We ran r2SCAN + SOC on Y2O3 (space group P21/m) and found that its valence spin splitting is 0.00 meV, its valence spin splitting coefficient α is 0.00 eV Å, its conduction spin splitting is 0.00 meV and its conduction spin splitting coefficient α is 0.00 eV Å.
When Cs$_{3}$BiU$_{2}$S$_{9}$ (space group P-3m1, trigonal) is calculated with r2SCAN + SOC, the valence spin splitting is 0.00 meV, the valence spin splitting coefficient α is 0.00 eV Å, the conduction spin splitting is 0.00 meV and the conduction spin splitting coefficient α is 0.00 eV Å.
We ran r2SCAN + SOC on LiSH (space group Ama2, orthorhombic) and found that its valence spin splitting is 0.00 meV and its conduction spin splitting is 0.00 meV.
We ran r2SCAN + SOC on KAlF$_{4}$ (space group P2$_{1}$/m, monoclinic) and found that its valence spin splitting is 0.00 meV, its valence spin splitting coefficient α is 0.00 eV Å, its conduction spin splitting is 0.00 meV and its conduction spin splitting coefficient α is 0.00 eV Å.
We ran r2SCAN + SOC on Ca$_{2}$CdN$_{2}$ (space group I4/mmm, tetragonal) and found that its valence spin splitting is 0.00 meV, its valence spin splitting coefficient α is 0.00 eV Å, its conduction spin splitting is 0.00 meV and its conduction spin splitting coefficient α is 0.00 eV Å.
We ran r2SCAN + SOC on CaTh(BO$_{3}$)$_{2}$ (space group R-3, rhombohedral) and found that its valence spin splitting is 0.00 meV, its valence spin splitting coefficient α is 0.00 eV Å, its conduction spin splitting is 0.00 meV and its conduction spin splitting coefficient α is 0.00 eV Å.
When NH$_{4}$Sn(HPO$_{4}$)F (space group Pnma, orthorhombic) is calculated with r2SCAN + SOC, the valence spin splitting is 0.00 meV, the valence spin splitting coefficient α is 0.00 eV Å, the conduction spin splitting is 0.00 meV and the conduction spin splitting coefficient α is 0.00 eV Å.
When P$_{2}$O$_{3}$F$_{4}$ (space group Pcca, orthorhombic) is calculated with r2SCAN + SOC, the valence spin splitting is 0.00 meV, the valence spin splitting coefficient α is 0.00 eV Å, the conduction spin splitting is 0.00 meV and the conduction spin splitting coefficient α is 0.00 eV Å.
When C$_{23}$H$_{32}$N$_{4}$ (space group P1, triclinic) is calculated with r2SCAN + SOC, the valence spin splitting is 0.00 meV and the conduction spin splitting is 0.00 meV.
When Cu$_{2}$BeSiTe$_{4}$ (space group I-42m, tetragonal) is calculated with r2SCAN + SOC, the valence spin splitting is 0.00 meV, the valence spin splitting coefficient α is 0.06 eV Å, the conduction spin splitting is 4 meV and the conduction spin splitting coefficient α is 0.24 eV Å.
We ran r2SCAN + SOC on BSe (space group R3m, rhombohedral) and found that its valence spin splitting is 0.00 meV and its conduction spin splitting is 0.00 meV.
When Sr$_{2}$AlHO$_{3}$ (space group I4mm, tetragonal) is calculated with r2SCAN + SOC, the valence spin splitting is 0.00 meV and the conduction spin splitting is 0.00 meV.
We ran r2SCAN + SOC on La$_{3}$PdGa$_{5}$O$_{14}$ (space group P321, trigonal) and found that its valence spin splitting is 0.00 meV and its conduction spin splitting is 23 meV.
We ran r2SCAN + SOC on CsK2OCl (space group P4/mmm) and found that its valence spin splitting is 0.00 meV, its valence spin splitting coefficient α is 0.00 eV Å, its conduction spin splitting is 0.00 meV and its conduction spin splitting coefficient α is 0.00 eV Å.
When Hf$_{2}$ON$_{2}$ (space group P1, triclinic) is calculated with r2SCAN + SOC, the valence spin splitting is 0.00 meV, the valence spin splitting coefficient α is 0.10 eV Å, the conduction spin splitting is 0.00 meV and the conduction spin splitting coefficient α is 0.07 eV Å.
When CsAgSnCl$_{6}$ (space group P312, trigonal) is calculated with r2SCAN + SOC, the valence spin splitting is 15 meV, the valence spin splitting coefficient α is 0.07 eV Å and the conduction spin splitting is 0.00 meV.